[MACE-MPA-0 (machine-learned potential)] Ti₂Au₂C [R3̄m]: V/N = 15.0 Å^3/atom
[SCAN+rVV10] SrPdAu₄ [P6̄m2]: V/N = 20.0 Å^3/atom